formula	space group	functional	remark	result
monolayer phosphorene on Mo(111)	-	r2SCAN+rVV10 with HSE06 band edges	the sheet didn't stay whole; this method failed a lab check: a barrier's change between two contacts, against spectra	φBn 0.802 eV; φBp 0.715 eV
SrCO₃(001) [Pnma] with a SrZnO₂(001) [Pnma] overlayer	-	r2SCAN+rVV10 with HSE06 band edges	-	valence-band offset (film minus the substrate) 1.14 eV; conduction-band offset (film minus the substrate) -1.41 eV
LiPd(101̄1) [P6̄m2] grown on Mg(0001) [P6₃/mmc]	-	r2SCAN+rVV10	-	interface separation energy 2.07 J m⁻²; shortest distance across the interface 2.61 Å; work function difference (film minus the substrate) -0.0946 eV
HfTe₃(001) [P2₁/m] grown on ZnSb(001) [Pbca]	-	r2SCAN+rVV10	this method failed a lab check: work of separation	interface separation energy 0.377 J m⁻²
Au(001) coating on Li₃PO₄(110) (lithiophosphate type)	-	r2SCAN+rVV10	-	vertical distance across the interface 2.27 Å
(101̄3)-oriented hexagonal yttrium zinc germanide YZnGe surface	P6₃/mmc, no. 194	DFT (r2SCAN)	-	E_surf 1.31 J m⁻²
AlₓGa₁₋ₓAs (x = 0.5625)–In₀.₃₁₂₅Ga₀.₆₈₇₅As₀.₃₁₂₅P₀.₆₈₇₅ heterointerface on GaAs(001)	-	HSE06 with spin–orbit coupling	-	conduction-band offset (second layer minus the first layer) -0.229 eV; valence-band offset (first layer minus the second layer) -0.0390 eV; computed Eg(first layer) 1.96 eV; computed Eg(second layer) 1.69 eV
Cu(100) [Fm3̄m] grown on AgCuS(010) [Cmcm]	-	r2SCAN+rVV10	-	shortest distance across the interface 2.31 Å; interface dipole -0.826 eV